At the LAK ΔSCF on r2SCAN geometries level, a Ga atom (neighbours O at 1.81, 1.82, 1.88 and 1.92 Å; nearest metal Zn at 3.05 Å; 2.86 Å from the defect) at interstitial H (charge +1; as a hydroxyl; nearest metals Zn at 2.5 Å, In at 2.6 Å, Ga at 2.9 Å, Zn at 2.9 Å and Zn at 3.1 Å) in melt-quenched amorphous InGaZnO<sub>4</sub> (quench rate 3 K/ps) (remark: not checked against measurements; a learned potential made the glass; includes a lasting rearrangement of the glass; without the cell's charged background, about 0.2 eV higher per unit of positive charge) shows a Ga 2p core-level binding energy shift relative to the Ga average in the defect-free film of 0.04 eV.